{"compound": "Bi₅S₇", "space_group": "C2/m", "method": "r2SCAN+rVV10", "cell volume per atom [Å³/atom]": 25.7}
{"compound": "thortveitite (scandium disilicate)", "system": "(111) facet", "method": "r²SCAN", "E_surf [J/m2]": 1.25}
{"compound": "Ru₉CoTc₃(104̄) slab", "space_group": "Pm", "method": "r²SCAN", "E_surf [J/m2]": 2.49}
{"compound": "wulfenite (lead molybdate)", "space_group": "I4₁/a", "method": "DD-RSH-CAM with spin-orbit coupling", "calculated energy gap [eV]": 4.38}
{"compound": "PbPd₂BaAs(112) slab", "space_group": "I4/mmm", "method": "r²SCAN", "E_surf [J/m2]": 0.66}
{"compound": "BaSiF6", "space_group": "R-3m", "method": "r2SCAN+U", "calculated energy gap [eV]": 8.79}
{"compound": "Ca7Zr4ReO16", "space_group": "P1", "method": "HSE", "calculated energy gap [eV]": 1.97}
{"compound": "Rb2SiS3", "space_group": "C2/m", "method": "r2SCAN+rVV10", "formation enthalpy [eV/atom]": -1.32}
{"compound": "Ti₅Sb₃", "space_group": "P6₃/mcm", "method": "r²SCAN", "mass density [g/cm³]": 6.61, "energy relative to the most stable decomposition products [meV per atom]": 18, "cohesive energy per atom [eV/atom]": 4.43, "DOS(EF) [per eV per atom]": 0.69}
{"compound": "Bi₂Mg₂Yb(101̄1) slab", "space_group": "P3̄m1", "method": "r²SCAN", "remark": "on (10−11), next to Bi and Mg", "r²SCAN barrier height Eb for dissociative chemisorption of gaseous H₂ [eV]": 1.401, "ΔE‡_diss(H₂*, r²SCAN) [eV]": 1.53, "r2SCAN transition-state energy for H₂ dissociation [eV]": 1.40, "final-state energy for H₂ dissociation onto adjacent sites (r2SCAN) [eV]": 1.39}
{"compound": "CdBe4Te5", "space_group": "I-4m2", "method": "evGW0", "calculated energy gap [eV]": 3.01}
{"compound": "Pd₄Mg₃Sb(112̄0) slab", "space_group": "R3̄m", "method": "r2SCAN+rVV10", "work function φ [eV]": 4.32}
{"compound": "CdRh₂Ge(103) slab", "space_group": "P4/mmm", "method": "r²SCAN", "work function φ [eV]": 4.44}
{"compound": "Co2Ta9S6", "space_group": "P-62m", "method": "r2SCAN+rVV10", "largest site-resolved magnetic moment [Bohr magnetons]": 0.72, "magnetisation μ0M [T]": 0.00, "abs(P(EF)) [%]": 0.00, "ferromagnetic stabilization energy relative to the lowest competing magnetic order [meV per magnetic atom]": -14.2}
{"compound": "chalcopyrite CdGeP2", "space_group": "I-42d", "method": "r2SCANh", "formation enthalpy [eV/atom]": -0.18, "observed": "formation enthalpy = -97.2 kJ/mol"}
{"compound": "Pd₅YP(113) slab", "space_group": "P4/mmm", "method": "r²SCAN", "work function φ [eV]": 4.44}
{"compound": "Pb₄PdLi", "space_group": "I4/mcm", "method": "r2SCAN+rVV10", "net magnetization [μB/atom]": 0.00}
{"compound": "Al₃Hf₅", "space_group": "P6₃/mcm", "method": "r²SCAN", "remark": "the magnetic order is undecided", "largest site-resolved magnetic moment [Bohr magnetons]": 0.11, "magnetisation μ0M [T]": 0.04, "abs(P(EF)) [%]": 4, "ferromagnetic stabilization energy relative to the lowest competing magnetic order [meV per magnetic atom]": 2}
{"compound": "GaLa₃O₆(110) slab", "space_group": "Cmc2₁", "method": "r²SCAN", "remark": "on (110), next to La and O", "ΔE‡_diss(H₂*, r²SCAN) [eV]": 0.36, "r²SCAN barrier height Eb for dissociative chemisorption of gaseous H₂ [eV]": 0.24, "final-state energy for H₂ dissociation onto adjacent sites (r2SCAN) [eV]": -0.15, "r2SCAN transition-state energy for H₂ dissociation [eV]": 0.24}
{"compound": "AgSnSe2", "space_group": "R-3m", "system": "(11-20) surface", "method": "RPBE", "work function φ [eV]": 4.69}
{"compound": "CeBi3S6", "space_group": "P21/m", "method": "r2SCAN+rVV10", "G-modulus [GPa]": 20, "tensile modulus [GPa]": 53}
{"compound": "C36 Ni₂Mg(101̄0) slab", "space_group": "P6₃/mmc", "method": "r²SCAN", "ΔE_ads of undissociated CO₂ at the r²SCAN level [eV]": -1.68}
{"compound": "Cu₂MgLa₂(001) slab", "space_group": "P4/mbm", "method": "r²SCAN", "E_surf [J/m2]": 1.02}
{"compound": "Rh₂CaSi(011) slab", "space_group": "Pnma", "method": "r²SCAN", "work function φ [eV]": 2.77}